First-principles data

PBEsol predicts that a BaAu$_2$P$_4$(1 0 0) slab in #70 (6.5 Å thick film) has a specific surface energy of 1.0 J m-2. PBEsol gives the NaRhF6(001) surface in Fm-3m, no. 225 (8.3 Å film) a magnetization M of 0.2 μB per atom.